At the r²SCAN+rVV10 level, GaAuI4 (space group I-4) shows a closest Ga–I contact distance of 2.57 Å and a closest Au–I contact distance of 2.78 Å.
At the r²SCAN+U level, PuAgKCl6 (space group P-31c) shows a 3p orbital population per K atom (occupied states) of 6.0, an occupied K 3p band centre relative to the VBM of -12.24 eV, a 4d orbital population per Ag atom (occupied states) of 9.9, an occupied Ag 4d band centre relative to the VBM of -1.45 eV, a 6d orbital population per Pu atom (occupied states) of 2.2 and a 5f orbital population per Pu atom (occupied states) of 4.8.
According to r2SCAN meta-GGA, Ti4ZnC2Sb (space group P-6m2) has a worst-axis ρ_0λ of 54.2 ×10⁻¹⁶ Ω m².
According to r2SCAN meta-GGA, ZrNi4Zn8 (space group I4/mmm) has an absolute value of eQV_zz/h at the nickel nucleus of 7.31 MHz and a maximum nickel nuclear quadrupole resonance (NQR) frequency of 3.89 MHz.
According to r²SCAN+rVV10, AlSb2Se2Cl4 (space group P-1) has a closest Al–Cl contact distance of 2.13 Å and a closest Sb–Se contact distance of 2.62 Å.
According to r²SCAN+rVV10, ZnCsSbTe3 (space group Cmcm) has an E_form of -0.62 eV per atom.
According to r2SCAN meta-GGA, LaIn3 (space group Pm-3m) has a g(E_F) of 0.58 per eV per atom.
According to r2SCAN meta-GGA, Al5W (space group P6_322) has an unscreened Drude plasma energy of 4.04 eV, an unscreened plasma energy (minimum over polarisation directions) of 3.70 eV, a first (lowest) plasmon energy of 18.49 eV, an opaque-surface solar absorptance α_sol of 45 %, a VLT (10 nm film) of 13 % and an energy width ΔE of the hyperbolic window of 0.00 eV.
At the r2SCAN meta-GGA level, Zn3AmAs3 (space group P6_3/mmc) shows an average volume per atom of 21.7 Å³ per atom.
At the r²SCAN+rVV10 level, AlAgP2S6 (space group C2) shows a stiffness coefficient c11 of 124 GPa, a stiffness coefficient c12 of 45.3 GPa, a stiffness coefficient c13 of 5.5 GPa, a stiffness coefficient c22 of 125 GPa, a stiffness coefficient c23 of 6.5 GPa and a stiffness coefficient c33 of 35.8 GPa.
According to r²SCAN+rVV10, C17H13BrClNO (space group P-1) has a closest C–Br contact distance of 1.91 Å.
At the r²SCAN+rVV10 level, Na2RbCsBr4 (space group P2/m) shows a Cs-site V_zz of -8.40 ×10²¹ V/m², an EFG asymmetry parameter η at the Cs site of 0.23, an absolute value of eQV_zz/h at the cesium nucleus of 0.696 MHz, a maximum cesium nuclear quadrupole resonance (NQR) frequency of 0.148 MHz, a Rb-site V_zz of -4.14 ×10²¹ V/m² and an EFG asymmetry parameter η at the Rb site of 0.20.
At the r²SCAN shifted to the HSE06 gap level, Rh2MnK2S6 (space group C2/m) shows a refractive index at 589 nm for light polarized nearly perpendicular to the ab plane of 2.36, a refractive index n at 29° from [100] (λ = 589 nm) of 3.45 and a refractive index at 589 nm in a direction 30° from the b axis of 3.49.
At the r2SCAN meta-GGA level, CrNi15Cu4 (space group P4/mmm) shows a Cr-site V_zz of 1.08 ×10²¹ V/m², an EFG asymmetry parameter η at the Cr site of 0.00, an absolute value of eQV_zz/h at the chromium nucleus of 3.91 MHz and a maximum chromium nuclear quadrupole resonance (NQR) frequency of 1.96 MHz.
According to r2SCAN meta-GGA, AlGaIrRu (space group Pmmm) has a reflectivity at 450 nm of 40 %, a reflectivity at 550 nm of 37 %, a reflectivity at 633 nm of 31 % and a reflectivity at 650 nm of 30 %.
According to r2SCAN meta-GGA, RuNb3Ta6 (space group P2_1/m) has an average volume per atom of 17.5 Å³ per atom.
According to r²SCAN+rVV10, ScCaRbCl6 (space group P-31c) has a hole effective mass in the ab plane of 17 m0 and a m_h* (∥ c) of 11 m0.
At the r²SCAN shifted to the HSE06 gap level, HfY2O5 (space group C2/c) shows a long-wavelength refractive index of 1.93, an electronic dielectric constant of 3.71, an index of refraction at 589 nm of 1.96, a long-wavelength birefringence of 0.062, a birefringence at 589 nm of 0.066 and an Abbe number V_d of 46.
According to r²SCAN+rVV10 shifted to the HSE06 gap, Al2Te2Se (space group Imm2) has a calculated onset energy in excess of the band gap E_g of 0.34 eV, a direct absorption edge (α = 10 μm⁻¹) of 3.69 eV, an α at 589 nm (direct transitions only) of 0.00 per μm and an ideal solar cell efficiency η (thickness L = 0.5 μm, direct absorption) of 4.2 %.
At the r2SCAN meta-GGA level, SnLa3 (space group Pm-3m) shows an interband ε_2 at 3 eV of 12 and an interband ε_2 at 5 eV of 6.5.
At the r2SCAN meta-GGA level, Cs4TlPu3O12 (space group C2/m) shows a saturation magnetization of 0.097 T.
According to r²SCAN+rVV10, La6P3OS2 (space group C2/m) has a bulk modulus K of 85 GPa.
According to r2SCAN meta-GGA, GaAl3 (space group Pmmm) has an interband ε_2 at 0.5 eV of 152, an interband ε_2 at 0.75 eV of 75, an interband ε_2 at 1 eV of 32, an interband ε_2 at 1.25 eV of 25, an interband ε_2 at 1.5 eV of 45 and an interband ε_2 at 2 eV of 23.
According to r2SCAN meta-GGA, La8CoCu2 (space group C2/m) has a g(E_F) of 0.98 per eV per atom.